Simulation summary

amorphous InGaZnO$_{4}$ generated with a cooling rate of 270 K/ps, Zn atom (bonded to 4 O; 3.72 Å from the defect) at an O vacancy (charge 0; the missing O was bonded to 1 In, 1 Ga and 2 Zn; nearest metals Ga at 1.5 Å, In at 1.9 Å, Zn at 2.2 Å, Zn at 2.5 Å and In at 3.5 Å) | HSE06 on r2SCAN geometries (remark: such values missed their lab check; a learned potential made the glass) | C_Q(⁶⁷Zn) 25.1 MHz